Calculated properties

At the HSE level, the Sb_Se defect in MgZnSe2 (P-4m2) (atomically ordered alloy) (remark: not checked against measurements) shows an emission FWHM at 300 K for hole capture in charge state -1 of 0.38 eV. According to optB86b-vdW on r²SCAN geometries, Zr migration by the vacancy mechanism in NbC (Fm-3m) (on Nb's site, paired with a vacancy of Nb, rich limits set by the pure elements or spontaneous vacancies, ignoring other compounds) (remark: the same calculation in r2SCAN missed its lab check; diffusion in real samples may be far faster) has an activation energy for diffusion including vacancy formation in the niobium-rich limit of 8.66 eV and an activation energy for diffusion including vacancy formation in the carbon-rich limit of 8.53 eV. According to LAK on r²SCAN geometries, an In atom (bonded to 5 O; 2.64 Å from the defect) at an O vacancy holding two H (charge +2; as one H on metal and a hydroxyl; the missing O was bonded to 2 In and 2 Zn; nearest metals In at 1.9 Å, Zn at 2.1 Å, Zn at 2.2 Å, In at 2.6 Å and Zn at 3.7 Å) in amorphous In-Ga-Zn oxide (In:Ga:Zn = 5:1:3) (remark: such values missed their lab check, which had only other elements; a learned potential made the glass) has a ¹¹⁵In nuclear quadrupole coupling constant (C_Q) of 201 MHz. According to optB88-vdW//rev-vdW-DF2, SiH3SiHSiH3 adsorbed on Si-terminated tetragonal MoSi2(112) precovered with 2.4 (CH3)3CN per nm² (surface cell area 1.65 nm²) (remark: the same calculation in rev-vdW-DF2 missed its lab check on clean surfaces; the layer rearranges into a higher form than its reference, and a lower one may exist; the clean surface's cell may differ in width) has an adsorption energy penalty vs. the clean surface (positive = weaker binding) of 0.55 eV. At the PBEsol on HSE06 geometries level, Be on Al's site next to Sc on Al's site in wurtzite AlN (P63mc) (charge 0, spin 1/2, about C1 symmetry, nucleus: Al with 4 N at 1.87 to 1.90 Å, 1.88 Å from the atom with the most spin, the lower in isotropic coupling's size of 2 such) (remark: the isotropic part lacks core polarization) shows an isotropic hyperfine parameter a for ²⁷Al of -21.5 MHz and a b(²⁷Al) = (A∥ − A_iso)/2 of 0.81 MHz. At the ωB97M-V/SMD//B3LYP-D4 with no outer waters level, aqueous [Pb(C6H5O2)(H2O)2]⁺ (distorted seesaw, singlet, ligand bound by 1 phenolic O and 1 phenolic OH, protonated at coordinated phenolic O; ligand, in any protonation state: catecholate) shows a Pb–O (ligand phenolic) Wiberg bond order of 0.48, a Wiberg bond order from Pb to the ligand's phenolic OH of 0.19, a smallest Wiberg bond order among the Pb–OH2 bonds of 0.22 and a WBI_max(Pb–OH₂) of 0.25. According to optB88-vdW//rev-vdW-DF2, the reaction Hf(NH3)Cp2Cl2* → Hf(HCl)(NH2)Cp2Cl* on Hf/N-terminated HfN(100) (remark: this method puts whole depositions too far uphill; an adsorbate's ring lies on the surface, and has nearly left its metal) has a reaction energy for separately adsorbed reactants and products of -0.21 eV. According to transition-state theory on RPBE with PBEsol's prefactor, a single Mg adatom at a square-microfacet (A-type) step on the Ru(0001) surface (remark: the same calculation in r2SCAN+rVV10 missed its lab check on barriers) has a step-down hop rate per path at 25 °C of 2.8e+08 s⁻¹, a step-down hop rate per path at 100 °C of 1.7e+09 s⁻¹, a step-down hop rate per path at 250 °C of 1.3e+10 s⁻¹ and a step-down hop rate per path at 400 °C of 4e+10 s⁻¹.